Simulation summary

imidazole adsorbed on amorphous SiO2 with 2.1 OSiMe3 and 2.1 OH per nm², intact molecule, surface coverage 0.69 nm^-2 by HSE06-D3//r2SCAN+rVV10 (remark: not checked against measurements; distant slab atoms move, so it may depend on the cell's size; one small patch, and a learned potential made the glass; the surface is metastable, as it has a lower form) => energy of adsorption, negative when adsorption is favorable -0.85 eV